With r2SCAN+rVV10 with HSE06 band edges, we obtain for BP(110) (F-43m) on SrNb2O6(010) (P2_1/c) a hole barrier from BP into SrNb2O6 of 3.37 eV and an electron barrier from SrNb2O6 into BP of 0.815 eV.

With r2SCAN+rVV10 with HSE06 band edges, we obtain for Pnma NdBO3(100) on Pna21 LiB3O5(210) (remark: 4f levels left out) a hole barrier from NdBO3 into LiB3O5 of 0.915 eV and an electron barrier from LiB3O5 into NdBO3 of -1.08 eV.

Calculations on Ti3Co on an amorphous SiO2 substrate with r2SCAN meta-GGA (remark: a learned potential made the glass) yield a metal gate effective work function of 3.66 eV, a work function of the separated electrode of 3.44 eV and a rigid work of separation of 2.95 J/m2.

With r2SCAN+rVV10 with HSE06 band edges, we obtain for P-6m2 WN(0001) on R3m MoS2(0001), fit 2 (remark: this method failed a lab check: a barrier's change between two metals on one substrate) an Ec − EF at the interface of 0.713 eV and an EF − Ev at the interface of 0.697 eV.

With r2SCAN+rVV10, we obtain for SiS2(010) (Ibam) deposited on Bi2TeO5(100) (Aem2) an ideal work of separation (W_sep) of 0.230 J/m2, a d_min (film–substrate) of 3.13 Å and an interface dipole barrier of 0.0154 eV.

Calculations on As2S3(010) (P2_1/c) deposited on Al2O3(0001) (R-3c) with r2SCAN+rVV10 yield an ideal work of separation (W_sep) of 0.498 J/m2, a d_min (film–substrate) of 2.45 Å and an interface dipole barrier of -1.06 eV.

Calculations on Xe(111) (Fm-3m) on RbLaSe2(0001) (R-3m) with r2SCAN+rVV10 with HSE06 band edges yield a hole barrier from Xe into RbLaSe2 of -5.26 eV and an electron barrier from RbLaSe2 into Xe of -1.16 eV.

Calculations on Na(100) (Im-3m) deposited on Pb2ZrTiO6(110) (I4mm) [perovskite (100)] with r2SCAN+rVV10 (remark: this method failed a lab check: work of separation) yield an ideal work of separation (W_sep) of 1.13 J/m2.

With r2SCAN+rVV10 with HSE06 band edges, we obtain for Si3Ge(112) (P-4m2) [diamond structure (110)] with an Al(110) (Fm-3m) overlayer (remark: this method failed a lab check: a barrier's change between two metals on one substrate) an Ec − EF at the interface of 0.615 eV and an EF − Ev at the interface of 0.209 eV.

Calculations on Mo3Ga(100) (Pm-3n) deposited on Rb2S3(010) (Cmc2_1) with r2SCAN+rVV10 (remark: this method failed a lab check: work of separation) yield an ideal work of separation (W_sep) of 2.64 J/m2.

With r2SCAN+rVV10 with HSE06 band edges, we obtain for P6/mmm ThNi2(10-10) on Pm-3m SrTiO3(100) (remark: this method failed a lab check: a barrier's change between two metals on one substrate) an Ec − EF at the interface of 0.184 eV and an EF − Ev at the interface of 3.15 eV.

Calculations on SiGe(110) (F-43m) deposited on SiC(110) (F-43m) with r2SCAN+rVV10 yield an ideal work of separation (W_sep) of 3.01 J/m2, a d_min (film–substrate) of 1.88 Å and an interface dipole barrier of 0.187 eV.